Calculated properties

1. B20 manganese monosilicide in P2<sub>1</sub>3, (001) face, 9.0 Å film: MACE-MPA-0 (machine-learned potential) surface energy 1.97 J/m^2
2. NiAs-type CrTe in P63/mmc, (11-20) surface, 6.2 Å film: PET-OMat-S (machine-learned potential) surface energy 0.49 J/m^2
3. Al-Cu compound AlCu in C2/m, (001) face, 4.3 Å film: rVV10 (remark: doubtful: it includes the strain energy of another functional's geometry) surface energy 1.26 J/m^2
4. HgSnNP in P3m1, (11-20) face, 5.9 Å film: DFT-PBEsol (remark: doubtful: it includes the strain energy of another functional's geometry) surface energy 0.68 J/m^2